HfVAs2Cl2 (P2/m), under an applied pressure of 0.5 GPa | DFT-LDA | net magnetic moment μ 0.01 μ_B/atom
Ba2MnO3 (C2/c) | r2SCAN meta-GGA | net magnetic moment μ 0.00 μ_B/atom
MnInGaO4 (R3m) | r2SCAN meta-GGA (remark: not the ground state) | net magnetic moment μ 0.71 μ_B/atom
CrFeBr6, sheet, -0.8% biaxial strain in its plane | DFT (PBEsol) (remark: not the ground state) | net magnetic moment μ 1.00 μ_B/atom